{"formula": "monoclinic TiFe2O5", "sg": "C2/c, No. 15", "case": "Ni substituting for Fe (NiFe), on 1 of 8 sublattice sites", "xc": "optB88-vdW", "theoretical widest gap near the Fermi level [eV]": 0.455, "theoretical gap between filled and empty levels [eV]": 0.455, "observed": "undoped TiFe2O5 (pseudobrookite, Cmcm): band gap 2.3 eV (single crystal, approximate value)"}
{"formula": "monoclinic SnTiHfSe3S3", "sg": "Cm, No. 8", "xc": "r2SCAN+D3(BJ)", "volume [Å³ per atom]": 23.3}
{"formula": "tetragonal AgBO2", "sg": "I-42d, No. 122", "xc": "DFT (LDA)", "remark": "doubtful", "hole mass (harmonic mean over directions) [m_e]": 2.313}
{"formula": "C1b RhMnSb", "case": "(110) face, 8.5 Å slab", "xc": "WC", "remark": "doubtful: it includes the strain energy of another functional's geometry", "surface energy [J/m²]": 1.40}